Simulation summary

AlN (aluminium nitride) in P6$_{3}$mc, ordered alloy formed by replacing 1 out of every 6 Al atoms with Ga, wurtzite phase, neutral Al$_{5}$GaN$_{6}$ cell with P31m symmetry, under uniaxial tensile stress in the [0001] direction / r²SCAN / strain energy (at 15% tensile strain): 238.7 meV/atom / strain energy (at 16.2% tensile strain): 271.6 meV/atom / strain energy (at 17.5% tensile strain): 259.4 meV/atom